compound  symmetry  case  functional  minimum Ta–N distance at maximum stress among atoms that are neighbors in the unstrained crystal [angstrom]  d_max(Ta–N) at peak stress over pairs that are neighbors at zero strain [angstrom]
TaN (tantalum(III) nitride)  P-6m2  WC-type crystal, [10-10] tensile test, cell otherwise free to relax  r²SCAN  2.21  2.58